[ωB97M-V//ωB97X-D3(BJ)] the gas-phase dissociative ionization e⁻ + CuCl(C2H4) → CuCl + C2H4⁺ + 2 e⁻ (remark: not checked against measurements; unsure, as CCSD(T) disagrees): thermochemical threshold energy at 0 K = 11.80 eV
[r²SCAN+rVV10 on rescaled r²SCAN geometries] HfN in Fm-3m, O interstitial defect (O_i), p(O2) = 1 bar, compound formation neglected (remark: not checked against measurements; beyond the dilute limit, so only a formal value): log10 of the solubility in O atoms per host atom (100 °C) = 6.0, log10 of the solubility in O atoms per host atom (400 °C) = 1.0, log10 of the solubility in O atoms per host atom (800 °C) = -1.2
[TASK] interstitial H near the interface of SiO2 on Si0.75Ge0.25(110) strained to Si, 0.1 Å into the Si0.75Ge0.25 from interface 2, bonded to 2 Si at charge +1, bonded to 1 Si at charge -1 (remark: one site in one model; shallow levels aren't counted; its depth differs with its charge): stable charge with the Fermi level at the VBM of Si0.75Ge0.25 = 1 e, stable charge with the Fermi level at the CBM of Si0.75Ge0.25 = -1 e
[CCSD(T) with measured sublimation enthalpies] reaction 1/2 [RhCl(CO)2]2(g) + 1/10 Si2H6(g) → Rh(s) + 1/5 SiCl2(g) + 2 CO(g) + 3/5 HCl(g): reaction enthalpy at 298 K = 0.85 eV
[rev-vdW-DF2//r²SCAN+rVV10] bare Cu(111), tetrakis(dimethylamido)hafnium adsorbed on a full inhibitor layer of benzotriazole (bound by benzotriazole → C6H4N3* + ½ H2; 4.7 per nm²), less one molecule per cell,, 1.48 nm² cell (remark: not checked against measurements): molecular adsorption energy (negative if bound) = -0.54 eV
[r²SCAN-D4//ωB97X-D3(BJ)] the gas-phase dissociative ionization e⁻ + RuF2(CO)2 → RuF2(CO) + CO⁺ + 2 e⁻ (remark: not checked against measurements; a ground state's spin is unsure): thermochemical threshold energy at 0 K = 15.48 eV
[transition-state theory on optB88-vdW//r²SCAN+rVV10] Cu2O(100) with bridging OH at an areal density of 5.6/nm², standing in for copper's native oxide, reaction MoOCl4 → MoOCl3* + Cl*, surface cell area 1.43 nm², p = 10 Pa (remark: r2SCAN+rVV10 missed its lab check on sticking probabilities; a spin crossing wasn't calculated; an electron probably moves on adsorption): log10 of the rate constant of the reaction from the adsorbed state in s⁻¹ (250 °C) = 7.0
[r²SCAN+rVV10] SF6 on the fully Si–OH terminated 4H-SiC(0001) surface, non-dissociative adsorption, θ = 1.02 nm⁻² (remark: an idealized termination): net Bader charge on the adsorbate = -0.01 e, vacuum level shift on adsorption = -0.03 eV
[CCSD(T)//ωB97X-D3(BJ)] ionizing collision of an electron with a free MoOF2 molecule producing MoF2 + O⁺ + 2e (remark: not checked against measurements; a large triples correction): thermochemical threshold energy at 0 K = 20.37 eV
[r²SCAN on r²SCAN+rVV10 geometries] vitreous SiO2, one H2 molecule, at the minimum-energy site of one simulation cell, centre 3.04 Å from the closest atom of the guest-free glass, closest contact H···O = 2.75 Å (remark: not checked against measurements; a learned potential made the glass): solution energy (from the free gas, negative if bound) = -0.05 eV
[r²SCAN with half a core hole] a-InGaZnO (In:Ga:Zn = 5:1:3), O atom (of those within 4 Å) whose 1s level changes most at an O vacancy (charge 0) (remark: such values missed their lab check; a learned potential made the glass; some sites may ionize in a larger cell; some sites aren't minima in HSE06): centroid of the O K-edge absorption (over 528 to 548 eV, with 1 eV broadening, calibrated to ZnO's measured peak, highest of 15 sites) = 539.18 eV, scatter (1σ) of the centroid of the O K-edge absorption (over 15 sites) = 0.34 eV, shift of the onset of the O K-edge absorption (relative to the same atom without the defect, mean over 15 sites) = -0.43 eV, shift of the onset of the O K-edge absorption (relative to the same atom without the defect, lowest of 15 sites) = -1.55 eV, shift of the onset of the O K-edge absorption (relative to the same atom without the defect, highest of 15 sites) = 0.23 eV, scatter (1σ) of the shift of the onset of the O K-edge absorption (over 15 sites) = 0.42 eV
[r²SCAN on r²SCAN+rVV10 geometries] bare (111)-oriented iridium surface, intact adsorbed Zr(NMe2)4, θ = 0.98 nm⁻²: work function with the adsorbate = 3.90 eV